Cd5HgS3SeTe2 (space group Pm, #6) | PET-OMAD-S+D3(BJ) (machine-learned potential) | G_VRH: 14.23 GPa | VRH Young's modulus: 39.24 GPa | highest phonon frequency at q = 0 for the cell used in the calculation: 292.5 cm-1 | energy of mixing ΔE_mix (reference states: Cd5HgS3Te3 and Cd5HgS3Se3, both in space group Pm): 2.429 meV atom⁻¹ | Poisson's ratio νH in the Hill approximation: 0.379 | polycrystalline longitudinal sound velocity: 3.474 km/s
AlAsInSb (space group R3m, #160) | GGA-PBEsol | density of states N(E) averaged over approximately EF ± 0.4 eV: 0.068 states/eV per atom